DFT results

r2SCAN+rVV10 gives zirconium disulfide [P6₃mc] (evaluated at temperature T = 300 K) a κ_L ∥ a (within one 100 nm grain) of 8.2 W m-1 K-1, a b-axis κ_ph within one 100 nm crystallite of 8.2 W m-1 K-1 and an intragranular κ_lat along the c axis (grain size 100 nm) of 1.3 W m-1 K-1.

r2SCAN+rVV10 gives GdNaSe₂ [R3̄m] (evaluated at temperature T = 600 K) a κ_L ∥ a (within one 100 nm grain) of 2.0 W m-1 K-1, a b-axis κ_ph within one 100 nm crystallite of 2.0 W m-1 K-1 and an intragranular κ_lat along the c axis (grain size 100 nm) of 0.65 W m-1 K-1.

r2SCAN predicts that Na₅GeP₃ [P2₁/c] (evaluated at temperature T = 300 K) has a κ_L ∥ a (within one 100 nm grain) of 0.90 W m-1 K-1, a b-axis κ_ph within one 100 nm crystallite of 0.73 W m-1 K-1 and an intragranular κ_lat along the c axis (grain size 100 nm) of 0.81 W m-1 K-1.

r2SCAN gives MoYN₃ [P2₁/m] (evaluated at temperature T = 300 K) a κ_L ∥ a (within one 100 nm grain) of 6.3 W m-1 K-1, a b-axis κ_ph within one 100 nm crystallite of 14 W m-1 K-1 and an intragranular κ_lat along the c axis (grain size 100 nm) of 5.0 W m-1 K-1.

r2SCAN predicts that molybdenum trioxide [Pna2₁] (evaluated at temperature T = 300 K) has a κ_L ∥ a (within one 100 nm grain) of 3.5 W m-1 K-1, a b-axis κ_ph within one 100 nm crystallite of 3.2 W m-1 K-1 and an intragranular κ_lat along the c axis (grain size 100 nm) of 6.0 W m-1 K-1.

r2SCAN predicts that AgGa3As2Se2 [P-4m2] (at 600 K) has a κ_L ∥ a (within one 100 nm grain) of 1.2 W m-1 K-1, a b-axis κ_ph within one 100 nm crystallite of 1.2 W m-1 K-1 and an intragranular κ_lat along the c axis (grain size 100 nm) of 0.41 W m-1 K-1.

r2SCAN gives RhErSr₃O₆ [R3̄c] (evaluated at temperature T = 600 K) a κ_L ∥ a (within one 100 nm grain) of 1.9 W m-1 K-1, a b-axis κ_ph within one 100 nm crystallite of 1.9 W m-1 K-1 and an intragranular κ_lat along the c axis (grain size 100 nm) of 3.3 W m-1 K-1.

r2SCAN+rVV10 gives Mg3Al2Se6 [R3] (at 600 K) a κ_L ∥ a (within one 100 nm grain) of 1.5 W m-1 K-1, a b-axis κ_ph within one 100 nm crystallite of 1.5 W m-1 K-1 and an intragranular κ_lat along the c axis (grain size 100 nm) of 1.5 W m-1 K-1.